Calculated properties

| compound | symmetry | theory | remark | formation energy [eV/atom] |
|---|---|---|---|---|
| tetragonal NbCr$_{7}$ | No. 139 | r2SCAN+rVV10 | doubtful: a missing or small moment may come from starting with too little spin, or none | 0.29 |